First-principles data

compound & case & method & remark & ¹⁷O hyperfine coupling (Axx + Ayy + Azz)/3 [MHz] & anisotropic ¹⁷O hyperfine coupling constant b (A∥ = a + 2b) [MHz] & eQV_zz/h at the ¹⁷O nucleus [MHz] & spin density integrated over the atom's Voronoi cell [electrons] \\
\hline
monoclinic HfO2 & Zr_Hf–C_O pair, charge -1, spin 1/2, on the O site with 4 Hf at a mean 2.20 Å, about C1 symmetry, nucleus: O with 4 Hf at 2.13 to 2.28 Å, 2.66 Å from the atom with the most spin & DD-PBE0 on HSE06 geometries & this charge is never the stable one & -8.63 & -4.69 & -0.80 & 0.027 \\
corundum (Al2O3) & Zn_Al–N_O pair, charge -1, spin 1/2, about C1 symmetry, nucleus: O with 3 Al at 1.82 to 1.92 Å and 1 Zn at 1.96 Å, 2.9 Å from the atom with the most spin & PBEsol on HSE06 geometries & - & -12.5 & -5.62 & 2.31 & 0.033 \\
m-ZrO2 & Vac_O–Mg_Zr pair, charge -1, spin 1/2, on the O site with 3 Zr at a mean 2.09 Å, about C1 symmetry, nucleus: O with 2 Zr at 2.00 to 2.03 Å and 1 Mg at 2.13 Å, 3.62 Å from the atom with the most spin & PBEsol on HSE06 geometries & - & -10.6 & -1.59 & 0.85 & 0.028 \\